| Formula | Case | Theory | Remark | Energy of H addition to the stoichiometric interface, relative to H2 at 0 K, uncorrected [eV per H added] |
|---|---|---|---|---|
| a shorted capacitor of polar (Pca21) Hf0.5Zr0.5O2 (111) between Ir(111) electrodes | 6 cation planes thick, ordered alloy, fcc Ir strained to fit the film, abrupt single-domain model, polarization counted from cubic fluorite, with 1/2 H added for each outermost cation at its top interface, polarized away from the top interface | LDA on r²SCAN+rVV10 geometries | not checked against measurements; includes any change in the interface's reconstruction | -0.54 |
| short-circuited W(110)/Pca2_1-ZrO2(001)/W(110) heterostructure | 8 cation planes thick, bcc W strained to fit the film, abrupt single-domain model, polarization counted from cubic fluorite, with 1/2 H added for each outermost cation at its top interface, polarized away from the top interface | r²SCAN+rVV10 | not checked against measurements; includes any change in the interface's reconstruction | -0.52 |
| short-circuited Mo(110)/Pca2_1-HfO2(001)/Mo(110) heterostructure | 8 cation planes thick, bcc Mo strained to fit the film, abrupt single-domain model, polarization counted from cubic fluorite, with 1/2 H added for each outermost cation at its top interface, polarized toward the top interface | PBEsol with a finer k-mesh on r²SCAN+rVV10 geometries | not checked against measurements; includes any change in the interface's reconstruction | -0.76 |